Manganese at the tellurium position (Mn_Te) in β-TeO3 (Mn doping level: 12.5%) was studied in r2SCAN, where its a-axis lattice constant equals 4.911 Å, its c equals 13.03 Å, its average nearest-neighbor distance at the 6-coordinate dopant site equals 1.864 Å and its relative variation of the volume per atom equals -1.744 %.
Within PBEsol, niobium at the palladium position (Nb_Pd) in kotulskite (PdTe) (1 out of 16) is found to have a density of states within about 0.4 eV of the Fermi energy of 0.567 states/eV per atom.
Within r2SCAN+D3(BJ), a sheet of monoclinic SbVS4 [P2/m, #10] (1-layer slab) (remark: doubtful) is found to have a density of states within about 0.2 eV of the Fermi energy of 0.338 states/eV per atom.
monoclinic Ti3HfP5 [Cm, #8] was studied in r2SCAN, where its volumetric mass density equals 5.031 g/cc, its ⟨d_NN⟩ equals 2.474 Å, its a-axis lattice constant equals 11.15 Å, its b-axis length equals 5.043 Å, its c equals 7.869 Å and its β angle of the conventional unit cell equals 134.7 °.
Within r2SCAN, cobalt at the platinum position (Co_Pt) in orthorhombic Zn3Pt [Pmmn, #59] (1 out of 8) is found to have an a-axis lattice constant of 4.346 Å, a b-axis length of 5.302 Å, a c of 4.808 Å, an average nearest-neighbor distance at the 12-coordinate dopant site of 2.624 Å and a relative variation of the volume per atom of -1.325 %.
Within LDA, a neutral vacancy on the scandium sublattice (V_Sc) in cubic Ni4PdSc [F-43m, #216] (24-atom cell, μ_i = μ_i(pure element)) (remark: doubtful: it includes the strain energy of another functional's geometry) is found to have a defect formation enthalpy ΔH_f of 5.68 eV.
trigonal Sr7Ba2 [P-3m1, #164] was studied in PBEsol, where its cell volume per atom equals 52.7 Å³ per atom.
Within r2SCAN, iodine at the tellurium position (I_Te) in monoclinic CdCu2GeS2Te2 [C2, #5] (1 out of 8) is found to have an a-axis lattice constant of 12.59 Å, a b-axis length of 5.856 Å, a c of 5.849 Å, an average nearest-neighbor distance at the 4-coordinate dopant site of 2.856 Å and a relative variation of the volume per atom of 1.471 %.